Computed values

Crystal	Space group	Case	Functional	Calculated band gap [eV]	expt.
Ni7Al	I4/mmm	-	PBEsol+DMFT	0.00	-
NaLaTe2	P-3m1	-	HSE12	2.27	-
ordered ScIn0.5Ga0.5O3	P-3m1	at 1.5 GPa	DD-r2SCANH	4.80	-
Se	C2221	-	OFR2	1.40	Se (hexagonal tellurium structure): band gap = 1.8 eV (298 K)
ordered InAs0.8Sb0.2	R3m	at 2 GPa	HSE	0.00	-
ordered PbCdS1.5Se0.5	R-3m	+2.4% shear strain between [1-100] and [0001]	HSE	1.18	-
AgInTe2	C2	-	PBE0	1.22	AgInTe2 (chalcopyrite, I-42d): band gap = 0.95 eV (thermal gap at 0 K)
BaPtSnSi2	I4mm	-	HSE12s	0.00	-
RbNCO	R3m	-	PBE0	6.37	-
ordered In0.6Ga0.4As	I-4m2	-	AK13	0.71	-
ordered AlP0.75As0.25	P-4m2	-	HSE	2.08	-
SnPtS2Se2	C2/m	+1.6% uniaxial strain along [001], other dimensions held	r2SCAN+rVV10	0.51	-